## Cl6NbRb (11-20) surface [R-3m], t_film = 14.4 Å
r²SCAN results
γ_surf: 0.05 J/m2

## As2P3SbSc6 [P-1], strontium substitutional on scandium (next to 2 As, 3 P and 1 Sb), 1/18 substitution
r2SCAN+SOC results
remark: doubtful: it includes the strain energy of another functional's geometry
substitution energy: 1.64 eV

## V4W3 (001) surface [I4/mmm], t_film = 10.6 Å
GGA-PBEsol results
γ_surf: 4.09 J/m2

## CsNaPo (100) surface [P4/nmm], t_film = 8.0 Å
HSE results
computed smallest direct gap: 1.893 eV

## Cd3MgO6Zn2 [R3], neutral oxygen vacancy defect (site 4 of 4), supercell size: 24 atoms
HSE03 results
computed largest energy gap near the Fermi level: 1.408 eV
computed electronic gap between occupied and empty levels: 1.408 eV

## Hf3Zr2S5Se5 [Cm], sheet, 1 layer
sX-LDA results
valence band maximum below the vacuum level: 6.45 eV

## PSc3 [Pnma], magnesium substitutional on scandium (3-fold site), 1/24 substitution
r2SCAN+D3(BJ)-ATM results
density of electronic states g(E) within roughly 0.4 eV on either side of the Fermi level: 0.889 states/eV per atom

## lithium (Li) [Im-3m]
HSE results
computed Eg: 0.00 eV
expt.: band gap = 0 eV (bcc, a metal, no gap)

## AlIr2Mo12Pt [Pmm2], neutral iridium-on-molybdenum antisite (next to 4 Ir and 10 Mo), 32-atom simulation cell, with respect to the elemental phases
PET-MAD-S 1.6 (machine-learned potential) results
ΔEf: -0.02 eV

## Mo4PtTa5 (101) surface [P4/mmm], t_film = 6.3 Å
HSE results
computed Eg: 0.00 eV

## As4Cu3PtSr2 [P-4m2]
rMS-RPBEl results
ΔEf: -0.57 eV/atom

## Co5RuTaTi [Pmm2], neutral titanium vacancy defect, 32-atom simulation cell, with respect to the elemental phases
MACE-MPA-0 (machine-learned potential) results
ΔEf: 3.64 eV

## Al5As6Ga3Sb2 [R3m]
BEEF-vdW results
Voigt–Reuss–Hill shear modulus: 34.45 GPa
Young's modulus (Voigt–Reuss–Hill average): 85.87 GPa
elastic tensor component C11: 107.0 GPa
elastic tensor component C12: 34.30 GPa
elastic tensor component C13: 26.78 GPa

## CdO3Zn2 (010) surface [Cc], t_film = 15.1 Å
HSE results
γ_surf: 0.91 J/m2

## B3V [C2/m], gallium substitutional on boron (4-fold site), 1/18 substitution
GGA-PBEsol results
density of electronic states g(E) within roughly 0.4 eV on either side of the Fermi level: 0.206 states/eV per atom

## Ba2TiRuO6 [P4/mmm]
GGA-PBEsol results
density of electronic states g(E) within roughly 0.4 eV on either side of the Fermi level: 0.356 states/eV per atom

## Y2FeIrGa4 [Amm2], (010) surface, 8.4 Å film
r²SCAN results
remark: not the ground state
E_vac − EF: 4.06 eV

## BCaIr (100) surface [C2/m], t_film = 3.5 Å
HSE results
remark: doubtful
density of electronic states g(E) within roughly 0.2 eV on either side of the Fermi level: 0.330 states/eV per atom

## Ca3GaIn2Mg3 (10-10) surface [P-62m], t_film = 6.9 Å
GGA-PBEsol results
E_vac − EF: 3.09 eV

## Ni2Cu3Al3 [P-62m]
WC results
density of electronic states g(E) within roughly 0.4 eV on either side of the Fermi level: 0.297 states/eV per atom

## In3Zn2 [P4/mbm]
PET-OMat-S (machine-learned potential) results
lowest zone-centre optic mode frequency (negative when imaginary): 26.78 cm⁻¹

## Co3Pt5 (110) surface [P4/mmm], t_film = 5.7 Å
HSE results
remark: doubtful: the cells may be in different spin or electronic states, so their differences needn't come from the stated change
magnetic moment: 1.09 μB/atom

## BiCY3 [P63/mmc]
SevenNet-l3i5 (machine-learned potential) results
Voigt–Reuss–Hill shear modulus: 10.48 GPa
Young's modulus (Voigt–Reuss–Hill average): 29.71 GPa
elastic tensor component C11: 100.3 GPa
elastic tensor component C12: 44.74 GPa
elastic tensor component C13: 34.35 GPa
elastic tensor component C33: 114.8 GPa

## Ge2SeTe [Pmc21], sheet, 2L
DFT-LDA results
remark: doubtful
valence band maximum below the vacuum level: 4.46 eV

## Sr2SnI6 [R-3m], In substituting for Sn, 1 in 4
rVV10 results
substitution energy: 0.50 eV

## Au4Mn3 [I4/mmm]
r²SCAN results
remark: not the ground state
computed Eg: 0.00 eV

## Au2Ti [I4/mmm], arsenic substitutional on titanium, 1/9 substitution
GGA-PBEsol results
length of lattice vector a: 3.428 angstrom
cell length c: 8.466 angstrom
average nearest-neighbor distance at the 10-coordinate dopant site: 2.831 angstrom
lattice volume change on a per-atom basis: 0.835 %

## ZrTi5 [P-62m], (10-10) surface, 8.9 Å film
BEEF-vdW results
density of electronic states g(E) within roughly 0.2 eV on either side of the Fermi level: 1.530 states/eV per atom

## HgSSeZn [Cc]
Stillinger-Weber (force field) results
Voigt–Reuss–Hill shear modulus: 27.22 GPa
Young's modulus (Voigt–Reuss–Hill average): 72.31 GPa
highest Γ-point phonon frequency of the simulation cell: 431.7 cm⁻¹
mixing enthalpy with respect to I-42d Hg2SSe and I-42d Zn2SSe: 9.627 meV/atom
Poisson's ratio (Hill): 0.328
polycrystalline longitudinal sound velocity: 4.032 km s⁻¹

## O6PbSc2Zr [R3], hafnium substitutional on scandium (site 2 of 2), 1/8 substitution
optPBE-vdW results
remark: doubtful
net spin magnetisation per cell: 0.445 Bohr magnetons
largest local magnetic moment (spin contribution): 0.036 Bohr magnetons

## BrCl2Cs3 (10-10) surface [P-3m1], t_film = 12.8 Å
HSE results
computed smallest direct gap: 4.543 eV

## AuNaPbSe2 [P2/c]
GGA-PBEsol results
mean atomic volume: 26.7 Å^3/atom